DFT results

With r²SCAN on HSE06 geometries, we obtain for boron on the carbon site paired with oxygen on the carbon site (BC–OC) in 4H-SiC (space group P6₃mc, #186) (4H polytype, charge 0, spin 1/2, on the hexagonal site of C and the quasi-cubic site of C, about Cs symmetry, nucleus: Si with 3 C at 1.86 to 1.87 Å, with the most spin) a net spin on the atom (in its Voronoi cell) of 0.463 electrons.
Calculations on an indium substitutional paired with the silicon self-interstitial (In_Si–Siᵢ) in Si (charge 0, spin 1/2, about Cs symmetry, nucleus: Si with 3 Si at 2.34 to 2.35 Å and 1 In at 2.59 Å, 2.94 Å from the atom with the most spin) with r²SCAN on HSE06 geometries (remark: probably depends on the cell's size) yield a net spin on the atom (in its Voronoi cell) of 0.032 electrons.
Calculations on nitrogen on the silicon site (NSi) in β-Si₃N₄ (charge -2, spin 1/2, about C1 symmetry, nucleus: Si with 4 N at 1.73 to 1.78 Å, 2.76 Å from the atom with the most spin) with DD-PBE0 on HSE06 geometries yield a net spin on the atom (in its Voronoi cell) of 0.017 electrons.
With PBEsol on HSE06 geometries, we obtain for phosphorus on the oxygen site (PO) in low quartz (SiO₂) (charge +1, spin 1, about C1 symmetry, nucleus: Si with 3 O at 1.59 Å and 1 P at 2.23 Å, 2.23 Å from the atom with the most spin) (remark: the ground state is unsure) a net spin on the atom (in its Voronoi cell) of 0.053 electrons.
Calculations on aluminum on the hafnium site paired with an oxygen monovacancy (AlHf–VO) in monoclinic HfO₂ (charge 0, spin 1/2, on the O site with 3 Hf at a mean 2.08 Å, about C1 symmetry, nucleus: Hf with 6 O at 2.03 to 2.22 Å, with the most spin) with r²SCAN on HSE06 geometries yield a net spin on the atom (in its Voronoi cell) of 0.322 electrons.